First-principles data

[r2SCAN molecular dynamics] Si(100)-(2×1), with one H on each dimer atom, then modified (added HCl: 1.7 per nm²), recoil ejection of H from the surface, kick along the outward normal to the H atom, which has 1 H-Si bond to the surface and lies 0.56 Å below the highest atom, 1.18 nm² cell at 0 K, one trajectory after a recoil of 3.701 eV: pull-back force on H at 2.14 fs = 2.93 eV/Å, pull-back force on H at 4.95 fs = 2.41 eV/Å, pull-back force on H at 9.2 fs = 0.79 eV/Å, pull-back force on H at 15.3 fs = 0.32 eV/Å
[optB88-vdW//rev-vdW-DF2] elementary step SiH2SiH2* → 2SiH2* on CoSi2(110) (Co/Si-terminated) (remark: the same calculation in rev-vdW-DF2 missed its lab check; the saddle has no imaginary mode on a rigid slab; the barrier may be far too high, as the path may not begin at the reactant's lowest pose): transition-state energy relative to the adsorbed reactant = 0.83 eV
[ωB97M-V/C-PCM//B3LYP-D4] aqueous-phase Si–Si bond scission by water (aided by H3PO4) in the SiH(OH)2-SiH3 cluster model of Si, 1 M etchant, +3 explicit H2O, direct reaction, no adduct formed (remark: this method missed its lab check): overall free-energy barrier ΔG‡ (25 °C, largest climb from the reactants or any earlier minimum) = 102.6 kJ mol⁻¹, log10 of the Eyring rate constant per bond (s⁻¹) at 25 °C and 1 M etchant = -5.2
[r2SCAN+rVV10] free-standing (100)-oriented anatase TiO2 film (I41/amd, 8 cation layers thick), 2×1 cell (72 Å²), 2 O on each side, each exchanged for 2 Cl (remark: not checked against measurements): surface formation energy (mean of both faces, relative to the crystal and free HCl and H2O at 0 K) = 0.39 J/m2, E_sub per substitution of 2 Cl for one O on the pristine slab, using HCl and producing H2O (negative when energetically favoured) = -1.309 eV, vacuum-level difference ΔE_vac between the two sides (absolute value) = 0.00 eV, ionisation energy change ΔIE from the bare film (bulk band-edge reference, two-face average) = 1.39 eV
[rev-vdW-DF2] the reaction AlH2(Me-amd)* → AlH(Me-amd)* + H* on Co(0001), Me-amd: N,N'-dimethylacetamidinate (remark: this method missed its lab check; the barrier may be too low, as DFT didn't follow the whole path): transition-state energy relative to the adsorbed reactant = 0.14 eV, transition-state energy relative to the gas-phase reactant = -2.18 eV
[RPBE] individual Re atom on an uncovered RuAl(110) substrate (remark: the same calculation in r2SCAN+rVV10 missed its lab check on barriers): activation energy for adatom hopping along the easiest direction = 1.332 eV
[G0W0@ωB97X-D3(BJ)//ωB97X-D3(BJ)] gaseous MgEt(NH2), name: amido(ethyl)magnesium (remark: not checked against measurements): E_B of occupied level 2 (numbered from the HOMO, degenerate levels grouped) = 8.9 eV, E_B of occupied level 3 (numbered from the HOMO, degenerate levels grouped) = 12.1 eV, E_B of occupied level 4 (numbered from the HOMO, degenerate levels grouped) = 12.4 eV, E_B of occupied level 5 (numbered from the HOMO, degenerate levels grouped) = 12.4 eV, E_B of occupied level 6 (numbered from the HOMO, degenerate levels grouped) = 14.2 eV, E_B of occupied level 7 (numbered from the HOMO, degenerate levels grouped) = 14.8 eV
[DFT (r2SCAN)] non-crystalline In–Ga–Zn oxide with [In]:[Ga]:[Zn] = 1:4:1, In atom (bonded to 5 O at 2.04 to 2.22 Å), quenched, defect-free, sample ID 3 (remark: such values missed their lab check, which had only other elements; a learned potential made the glass): ¹¹⁵In quadrupolar coupling constant C_Q = 128 MHz, asymmetry parameter of the nuclear quadrupole interaction = 0.62